HSE06 (relaxed in HSE06) gives hydrogen-occupied oxygen vacancy (one H) in a-In-Ga-Zn-O, metal atomic ratio In:Ga:Zn = 1:2:1 (remark: a learned potential made the glass; not checked against measurements; in r2SCAN it would probably ionise first at some sites) a standard deviation across sites of the minimum activation energy for a single hop of H from a metal to a hydroxyl, in the +1 charge state of 0.29 eV and a site-to-site standard deviation of the lowest H hopping barrier, metal-to-metal hops, q = +1 of 0.45 eV.
r2SCAN meta-GGA predicts that interstitial hydrogen (H_i) diffusion in hexagonal Zr (P63/mmc, #194) (at the highest-energy saddle point for 3D diffusion, H coordinated by 3 Zr) has a shortest H-Zr interatomic distance of 1.92 angstrom, a distance from H to the nearest ideal Zr lattice site of 1.80 angstrom and a H jump distance of 2.00 angstrom.
harmonic transition-state theory on rev-vdW-DF2 gives the surface reaction RhF6* + Al* ⟶ RhF5* + AlF* on the Rh(111) slab (remark: this method missed its lab check on barriers; the barrier may be too low, as DFT didn't follow the whole path; a lower minimum lies just before the saddle) a log10 k_fwd (s⁻¹ per site, unit coverages) at 200 °C of 11.2, a log10 k_fwd (s⁻¹ per site, unit coverages) at 300 °C of 11.5 and a log10 k_fwd (s⁻¹ per site, unit coverages) at 400 °C of 11.7.
B2GP-PLYP-D3(BJ)//ωB97X-D3(BJ) predicts that the polar dissociation of an isolated W(CF3)F5 molecule to WF5⁻ and CF3⁺ by electron impact (remark: not checked against measurements) has a thermochemical threshold at 0 K of 8.54 eV.
r2SCAN meta-GGA gives cubic rocksalt (B1) AlN with 33.3% gallium substitution on the cation sublattice (zero pressure, one Al32Ga16N48 SQS) an a-axis lattice constant of 4.103 angstrom.
PBEsol ΔSCF on r²SCAN+rVV10 geometries predicts that a surface Ta atom (bonded to 10 Ta, and to O and C of the adsorbate; level with the adsorbate-free surface's top heavy atom) beside reacted acetic acid (split into C2H3O (on Ta) and OH (on Ta)) on clean Ta(110) (adsorbate coverage of 0.81 per nm²) (remark: other products may be lower) has an EB(Ta 4f7/2) (EF = 0, calibrated to one experimental line) of 22.10 eV and a Ta 4f7/2 CLS relative to the substrate component of 0.53 eV.
LAK on r²SCAN geometries predicts that an O atom (bonded to 1 In and 2 Ga; 3.21 Å from the defect) at an O vacancy holding one H (charge -1; as H on metal; the missing O was bonded to 1 In and 2 Ga; nearest metals Ga at 1.9 Å, In at 2.0 Å, Ga at 2.4 Å, Ga at 3.4 Å and Ga at 3.6 Å) in amorphous indium gallium oxide with an atomic In:Ga ratio of 1:5 (remark: such values missed their lab check; a learned potential made the glass; metals trap two of the electrons, and in HSE06 such forms are almost never as stable as charge +1) has a ¹⁷O QCC (C_Q) of 5.27 MHz.
PBE0-D3(BJ)//ωB97X-D3(BJ) predicts that the gas-phase dissociative ionization e⁻ + InEt(hmds) → In(hmds) + C2H5⁺ + 2 e⁻ (hmds: bis(trimethylsilyl)amido) (remark: not checked against measurements) has a thermochemical threshold at 0 K of 8.70 eV.
HSE06 hybrid DFT predicts that one extra H2O molecule (intact or dissociated into two OH groups) in low-density a-InGaZnO4 (4.75 g/cm³) (at a site beside a void where it rests at charge 0 as two hydroxyls, with O bonded to Ga at 1.89 Å, Ga at 2.19 Å, and O bonded to Zn at 1.88 Å, In at 2.20 Å) (remark: a learned potential made the glass; not checked against measurements, and a related check on crystals missed; one site in one model; includes a lasting rearrangement of the glass) has an energy of two hydroxyls relative to the intact molecule of -0.30 eV.
DD-PBE0 on HSE06 geometries gives an indium-on-aluminum substitution in alpha-Al2O3 (charge -1, spin 1/2, about C3 symmetry, nucleus: O with 4 Al at 1.80 to 2.03 Å, 4.23 Å from the atom with the most spin, mean of 3 alike) (remark: this charge is never the stable one; the sign means little, as η is near 1) a quadrupolar coupling constant χ of oxygen-17 of -2.28 MHz.
r2SCAN meta-GGA predicts that an O atom (neighbours Ga at 1.84 Å (which has 5 O), Ga at 1.84 Å (4 O), Ga at 2.07 Å (4 O); 2.46 Å from the defect) at an O vacancy holding one H (charge -1; as H on metal; the missing O was bonded to 3 Ga; nearest metals Ga at 1.5 Å, Ga at 1.7 Å, Ga at 1.9 Å, Ga at 3.3 Å and Ga at 3.5 Å) in amorphous Ga-Zn oxide (Ga:Zn = 5:1) (remark: not checked against measurements; a learned potential made the glass; metals trap two of the electrons, and in HSE06 such forms are almost never as stable as charge +1; without the cell's charged background, about 0.2 eV higher per unit of positive charge; with the core hole its sign may differ) has an initial-state oxygen 1s core-electron binding energy minus its mean value in the film without defects of -0.28 eV and an initial-state O 1s core-level binding energy shift relative to the same atom in the defect-free structure of -0.70 eV.
a mean-field microkinetic model on r²SCAN+rVV10//rev-vdW-DF2 (worse than guessing on published processes) predicts that thermal ALD of TiAl on Al-terminated γ-TiAl(110) from Ti(N(CH3)2)2Cl2, then AlCl3, then H2 (doses: 10 Pa for 2 s then 100 Pa for 10 s then 100 Pa for 10 s, with 5 s purges) (remark: this model missed its lab check; growth from the precursor alone may be false; the model has no sink for the precursor's carbon, so any that stays limits growth; saturation is unsure, as dense layers rebuild the surface; the slab's lower magnetic state isn't used; no growth of TiAl, with solid Ti7Cl16 favoured; that may be false, as this functional puts deposition too far uphill) has a net growth per cycle of aluminum at a deposition temperature of 100 °C of 0.00 atoms/nm² and a net growth per cycle of titanium at a deposition temperature of 100 °C of 0.00 atoms/nm².
r²SCAN on HSE06 geometries predicts that interstitial vanadium (V, which isn't a vacancy) in diamond cubic Si (Fd-3m) (charge 0, spin 5/2, about Td symmetry, nucleus: Si with 4 Si at 2.31 to 2.35 Å, 4.8 Å from the atom with the most spin, mean of 4 alike) (remark: the ground state is unsure; the isotropic part lacks core polarization) has an isotropic part of the ²⁹Si hyperfine tensor of -3.01 MHz and an A_dip(²⁹Si) (A∥ = A_iso + 2A_dip) of -0.01 MHz.
r²SCAN-D4//ωB97X-D3(BJ) gives the gas-phase dissociative electron attachment e⁻ + AlH2Et → AlH2⁻ + C2H5 (remark: not checked against measurements) a thermochemical threshold at 0 K of 2.00 eV.
optB88-vdW//rev-vdW-DF2 gives SiHI2 adsorbed on the Si-terminated NiSi2(111) surface (remark: the same calculation in rev-vdW-DF2 missed its lab check) a formation energy (gas-phase references: HI, SiH4, H2) of -2.58 eV.
B2GP-PLYP-D3(BJ)//ωB97X-D3(BJ) gives the gas-phase electron-impact dissociative ionization Ru(PH3) + e⁻ → PH3⁺ + Ru + 2e⁻ (remark: not checked against measurements; a species has a lower, rearranged form; an atom's spin-orbit lowering may be too small) a thermochemical threshold at 0 K of 10.93 eV.
r²SCAN+SOC + a Boltzmann size-effect model gives L10 PdZn (P4/mmm) (averaged over orientations, single crystal with fully diffuse surfaces) (remark: not checked against measurements; its bulk resistivity comes from a calculation that missed its lab check) a resistivity of a 5 nm wide square wire at 295 K of 28.8 micro-ohm cm, a resistivity of a 10 nm wide square wire at 295 K of 16.5 micro-ohm cm, a resistivity of a 20 nm wide square wire at 295 K of 10.3 micro-ohm cm and a resistivity of a 50 nm wide square wire at 295 K of 6.51 micro-ohm cm.
ωB97M-V//ωB97X-D3(BJ) gives gaseous SnH(NMe2)2 (name: bis(dimethylamido)hydridotin) (remark: spin-contaminated) a ΔE_relax (cation, neutral geometry → cation geometry) of -0.73 eV.
r²SCAN+rVV10 predicts that wurtzite-type AlN with magnesium substituted on 12.5% and titanium on 12.5% of the cation sites (zero pressure, one Al36Mg6Ti6N48 SQS) has an average effective coordination number of Al of 3.9, a mean bond length at Al sites of 1.892 angstrom, an average effective coordination number of Ti of 3.9, a mean bond length at Ti sites of 1.922 angstrom, an average effective coordination number of Mg of 3.9 and a mean bond length at Mg sites of 2.044 angstrom.
RPBE//rev-vdW-DF2 predicts that acac ligand loss from Al(acac)Cl* to form AlCl* + acac* on the Al/Co-terminated (110) surface of CoAl (acac: acetylacetonate) (remark: the program warned about an electronic state; DFT didn't follow the whole path) has a reaction barrier measured from the adsorbed reactant of 0.86 eV.
r²SCAN + Kubo-Greenwood on PBEsol geometries predicts that randomly placed Pd vacancies in PdAl (P213) (6.2 per 100 lattice sites, or 12% of the Pd sites, atoms at rest, averaged over directions) (remark: not checked against measurements) has an electrical resistivity in the T → 0 limit of 49.2 micro-ohm cm and a specific residual resistivity of the defects ρ0/c of 7.9 μΩ cm per % of sites.
r2SCAN meta-GGA gives a Ga atom (neighbours O at 1.90, 1.90, 1.92 and 1.98 Å; H at 1.67 Å; nearest metal Ga at 2.74 Å; 1.67 Å from the defect) at an O vacancy holding two H (charge 0; as two H on metals; the missing O was bonded to 4 Ga; nearest metals Ga at 1.8 Å, Ga at 2.1 Å, Ga at 2.2 Å, Ga at 2.3 Å and Ga at 3.2 Å) in a-Ga2O3 (remark: such values missed their lab check; a learned potential made the glass) a ⁷¹Ga C_Q of 12.1 MHz and an electric field gradient asymmetry parameter of 0.49.
r²SCAN-D4//PBE0-D3(BJ) gives the gas-phase reaction Sn(thd)2 → Sn(thd) + thd (thd: 2,2,6,6-tetramethyl-3,5-heptanedionato) (remark: not checked against measurements) a DH_298 (bond dissociation enthalpy) of 361.2 kJ/mol.
HSE06 hybrid DFT predicts that amorphous gallium zinc oxide (1:1 Ga:Zn) with one O replaced by N (at an O site with original Ga–O bond lengths of 1.88, 1.88 and 1.97 Å) (remark: a learned potential made the glass; not checked against measurements, and a related check on crystals missed; a single hole may be bound too weakly; one site in one model) has a transition level ε(+1/0) measured down from the CBM of 1.75 eV, a transition level ε(0/−1) measured down from the CBM of 1.38 eV, a transition level ε(+1/0) measured from the VBM of 1.42 eV and a transition level ε(0/−1) measured from the VBM of 1.79 eV.
ωB97M-V/SMD//B3LYP-D4 predicts that INT2 for In–P cleavage by HF in the InP cluster model InCl2(H2O)-PH2 in aqueous solution (3 further explicit waters, etchant at 1 mol/L, a path on which the metal first binds the new group; at this point: with the bond whole and a new group other than water on the metal) has a bond order (Wiberg) of the In–P linkage to the departing fragment of 0.48, an IAO partial charge of the central In of 1.24 e, a leaving-phosphorus IAO charge of 0.21 e and a Wiberg bond index of the newly formed In–F bond of 0.38.
PBEsol + Boltzmann transport with a constant mean free path gives rhombohedral Sr3Ag2 (R-3, #148) (crystal structure from r2SCAN) (remark: the same calculation in r2SCAN missed its lab check) a Hall carrier concentration nH at 295 K (from the magnitude of the mean RH) of 44.8 ×10²² cm⁻³ and a Hall mobility at 295 K normalized to a 1 nm mean free path of 0.0439 cm2/V·s.
HISS gives an O vacancy near the interface of amorphous HfO2 on amorphous InGaZnO4 (1.8 Å into the amorphous HfO2 from interface 2, at a site bonded to 3 Hf, Fermi level at the VBM of amorphous InGaZnO4, against O2 molecules) (remark: one site in one model; the carrier is trapped on other atoms nearby; not converged with the cell's size; not checked against measurements) a ΔHf (q = 0) of 5.13 eV.
r2SCAN meta-GGA gives one impact of a neutral 25 eV F atom on clean Mo(110) (incident along the normal, on a line that passes 0.87 Å from Mo at the top and 0.84 Å from Mo 2.1 Å below the top, slab at 0 K, at the moment of the greatest force on the projectile) (remark: not checked against measurements; one trajectory, not a mean) a relative potential energy (reference: substrate at rest, projectile far from the surface) of 10.80 eV.
RPBE//rev-vdW-DF2 predicts that orthorhombic Ni2Si(1 0 2) surface (Pnma, #62) (outer planes as cut: Si/Ni/Ni/Ni2 at depths of 0.0/0.2/0.7/1.1 Å, axes: 5.0 × 3.7 × 7.0 Å) (remark: not checked against measurements) has a surface energy σ (at mid-range chemical potentials) of 2.02 J m⁻².
ωB97M-V/SMD//B3LYP-D4 with 12 explicit outer waters predicts that [AlF3(OH)(H2O)]⁻(aq) (trigonal bipyramid, spin singlet) has a sum of IAO charges on the outer-shell water molecules of -0.20 e.
PBE0-D3(BJ) predicts that the gas-phase reaction CH3CH2NHCH3 → CH3CH2NH + CH3 (remark: not checked against measurements) has a ΔH_298K of reaction of 329.9 kJ/mol and a ΔS at 298 K and 1 bar of 162 J/(mol K).
r2SCAN meta-GGA predicts that vacancy-compensated Zn-doped zinc-blende Al0.67Sc0.33N (12.5% of cation sites substituted, 4.17% of N sites vacant) (zero pressure, one Al26Sc16Zn6N46 SQS) (remark: not checked against measurements) has an a-axis lattice constant of 4.571 angstrom.